compound	symmetry	case	theory	remark	concentration of defects at which the phonon thermal conductivity at 300 K falls by 10% [per cm³]	concentration of defects at which the phonon thermal conductivity at 300 K falls by 50% [per cm³]
4H-silicon carbide	P63mc	copper substitutional on carbon (Cu_C), polytype 4H, site C(k), defect charge +3, Cu off-site after relaxation, scattering by free carriers excluded, direction-averaged	HSE06 (partly with r2SCAN force constants) + T-matrix and Boltzmann transport	the same calculation in r2SCAN missed its lab check on dopants that give free carriers; the defect's scattering is probably a little low; may not be converged in the phonon mesh; from a small supercell, whose images affect the defect strongly	1.9e+18	3.1e+19
w-aluminum nitride	-	hydrogen substitutional on nitrogen (H_N), charge state +2, free-carrier scattering neglected, directionally averaged	PBEsol (partly with r2SCAN force constants) + T-matrix and Boltzmann transport	the same calculation in r2SCAN missed its lab check on dopants that give free carriers; the defect's scattering is probably a little low	5.6e+18	8.5e+19
cubic carbon (C)	Fd-3m	interstitial lithium (Li_i), q = +1, no scattering by free electrons or holes	r2SCAN + T-matrix and Boltzmann transport	this method missed its lab check on dopants that give free carriers	7.6e+18	1.4e+20
diamond cubic silicon	Fd-3m	substitutional scandium (Sc_Si), q = -1, no scattering by free electrons or holes	r2SCAN + T-matrix and Boltzmann transport	this method missed its lab check on dopants that give free carriers; its structure depends on the supercell's size	2.5e+18	5.2e+19